| Crystal | Symmetry | Method | Result |
|---|---|---|---|
| GdTaC2 | R-3m | r2SCAN | mean Bader basin volume (Gd) 14.6 Å³; mean Bader basin volume (Ta) 11.5 Å³; mean Bader basin volume (C) 13.7 Å³ |
| Sc2RhSi3 | Cm, monoclinic | r2SCAN | mean Bader basin volume (Sc) 10.9 Å³; mean Bader basin volume (Rh) 21.3 Å³; mean Bader basin volume (Si) 17.8 Å³ |
| Pr2MgPtO6 | P2_1/c, monoclinic | r2SCAN | mean Bader basin volume (Pr) 16.5 Å³; mean Bader basin volume (Mg) 4.4 Å³; mean Bader basin volume (Pt) 12.0 Å³; mean Bader basin volume (O) 12.3 Å³ |
| Sc3SiSe2 | Immm | r2SCAN | mean Bader basin volume (Sc) 11.4 Å³; mean Bader basin volume (Si) 30.3 Å³; mean Bader basin volume (Se) 29.2 Å³ |
| Tl3Fe2Se4 | C2/m | r2SCAN+rVV10 | mean Bader basin volume (Tl) 31.1 Å³; mean Bader basin volume (Fe) 12.9 Å³; mean Bader basin volume (Se) 30.7 Å³ |
| BaSr4Ca | P4/mmm | r2SCAN | mean Bader basin volume (Ba) 52.3 Å³; mean Bader basin volume (Sr) 51.0 Å³; mean Bader basin volume (Ca) 74.8 Å³ |
| La2Pt3Ga5 | Ibam, orthorhombic | r2SCAN | mean Bader basin volume (La) 21.4 Å³; mean Bader basin volume (Pt) 24.3 Å³; mean Bader basin volume (Ga) 15.7 Å³ |
| Mg3CuSi2 | Pnma | r2SCAN | mean Bader basin volume (Mg) 6.8 Å³; mean Bader basin volume (Cu) 20.8 Å³; mean Bader basin volume (Si) 34.0 Å³ |